Computed values

An ordered monolayer of the thiol C12H26S (R-SH → RS* + H*, R = dodecyl, H* on a surface anion) on adsorbate-free GaN(10-10) (grafting density 2.43 molecules/nm², 2 per simulation cell) was studied in optB88-vdW on rev-vdW-DF2 geometries (remark: this kind of calculation missed its lab check; such changes were mostly too negative), where its change in work function on coating (the step in the vacuum level, with no band bending) equals -0.36 eV. Within r2SCAN, a Si dangling bond (backed by three Si, a centre of the Pb family) near the interface of Si(110)/SiO2 interface (0.8 Å into the Si from interface 2, total charge 0, reaction: Si• + H2 → Si-H + H) (remark: one path at one site in one model; the released atom ends up bonded, not free; only H's modes are counted; the same calculation in HSE06 missed its lab check) is found to have a zero-point correction to the forward barrier (with hydrogen) of -0.100 eV, a zero-point correction to the forward barrier (with deuterium) of -0.071 eV, a zero-point correction to the reverse barrier (with hydrogen) of -0.135 eV, a zero-point correction to the reverse barrier (with deuterium) of -0.096 eV, a zero-point correction to the reaction energy (with hydrogen) of 0.035 eV and a zero-point correction to the reaction energy (with deuterium) of 0.025 eV.